First-principles data

trigonal La9In3O2 (P-3m1, No. 164), neutral vacant La site (13-fold site), 28-atom cell by DFT-HSE06 => density of states N(E) averaged over approximately EF ± 0.4 eV 0.654 states/eV per atom
tetragonal NiAl2O4 (nickel aluminate) (I41/amd, No. 141), Be-for-Al substitution, 1 in 8 by DFT-HSE06 => density of states N(E) averaged over approximately EF ± 0.4 eV 0.098 states/eV per atom, spin polarization near the Fermi level -99.96 %, total spin magnetic moment of the cell 9 μ_B, highest spin moment of any atom 1.883 μ_B
gamma-TiCu, Ta-for-Ti substitution, 1 in 16 by DFT (LDA) => density of states N(E) averaged over approximately EF ± 0.4 eV 0.600 states/eV per atom
Ir3PtAl4 (P4/mmm) by DFT-r2SCAN => density of states N(E) averaged over approximately EF ± 0.4 eV 0.180 states/eV per atom
cubic Ta6SnPb (F4132, No. 210) by r2SCAN+SOC => density of states N(E) averaged over approximately EF ± 0.4 eV 0.914 states/eV per atom
monoclinic Sc6AsP2Sb3 (C2/m, No. 12) by HSE03 => density of states N(E) averaged over approximately EF ± 0.4 eV 0.161 states/eV per atom
orthorhombic Ba2Pt3ZnSi4 (C222, No. 21), La-for-Ba substitution, 1 in 6 by DFT-r2SCAN => density of states N(E) averaged over approximately EF ± 0.4 eV 0.421 states/eV per atom
tetragonal LaSnSe (I4/mmm, No. 139) by HSEsol => density of states N(E) averaged over approximately EF ± 0.4 eV 0.381 states/eV per atom
Sc5SeS4 (R-3m), Cl substituting for Se, 1 in 4 by BLYP => density of states N(E) averaged over approximately EF ± 0.4 eV 0.575 states/eV per atom
In2GaTe2Se (I4mm), neutral Ga vacancy, 30-atom cell by DFT-r2SCAN => density of states N(E) averaged over approximately EF ± 0.4 eV 0.377 states/eV per atom
Y3GaN (R-3m), Si substituting for Ga, 1 in 7 by TM => density of states N(E) averaged over approximately EF ± 0.4 eV 0.405 states/eV per atom
antiperovskite La3InN (Pm-3m) by DFT-PBEsol => density of states N(E) averaged over approximately EF ± 0.4 eV 0.557 states/eV per atom
cubic Nb6NiAu (Pm-3, No. 200), neutral Ni antisite on the Nb site, 32-atom cell by DFT-r2SCAN => density of states N(E) averaged over approximately EF ± 0.4 eV 1.067 states/eV per atom
rhombohedral HfTa3C3 (R3m, No. 160) by r2SCAN+SOC => density of states N(E) averaged over approximately EF ± 0.4 eV 0.362 states/eV per atom
trigonal TiRhAs (P31m, No. 157), W-for-Ti substitution, 1 in 9 by DFT-HSE06 => density of states N(E) averaged over approximately EF ± 0.4 eV 0.333 states/eV per atom
CdSe (Fm-3m), As substituting for Cd, 1 in 16 by DFT-HSE06 => density of states N(E) averaged over approximately EF ± 0.4 eV 0.093 states/eV per atom